Compound  System  Method  Remark  Infrared band strength per cell for out-of-plane polarisation [km/mol]
α-cristobalite SiO2(101) surface with 4.9 single silanol groups per nm²  band of the skeletal bend at C bonded to O and Ru (mixed with the skeletal bend at Ru bonded to six C and O; the highest in wavenumber of 3 such; 2 modes per cell) at the reacting site after the step Ru(chd)(CO)3 → Ru(chd)(CO)2* + CO (chd = 1,3-cyclohexadiene), cell area 1.6 nm²  DFT-PBEsol  not checked against measurements; the product may have lower forms  5.6